4H-SiC, complex formed by antisite silicon on the carbon sublattice and vanadium at the silicon position, 4H polytype, charge +2, spin 1/2, on the hexagonal site of C and the hexagonal site of Si, about Cs symmetry, nucleus: V with 4 C at 2.14 to 2.39 Å and 6 Si at 2.17 to 2.64 Å, part of the defect and with the most spin | DFT-HSE06 (remark: transition-metal guests' couplings missed their lab check; the orbital term is left out, and may be large) | A_iso(⁵¹V): -55.6 MHz | ⁵¹V anisotropic hyperfine coupling constant b (A∥ = A_iso + 2b): -63.0 MHz